Simulation summary

| Compound | System | Theory | Remark | Isotropic component of the ⁹¹Zr hyperfine tensor [MHz] |
|---|---|---|---|---|
| m-ZrO2 | Mo_Zr, charge -1, spin 3/2, about C1 symmetry, nucleus: Zr with 7 O at 2.06 to 2.27 Å, 3.18 Å from the atom with the most spin | r2SCAN on HSE06 geometries | hardly checked against measurements for such a metal; the isotropic part is numerically unsure by about 3 MHz; the isotropic part lacks core polarization; in a test radical the isotropic part was over 25% off the all-electron value | -3.77 |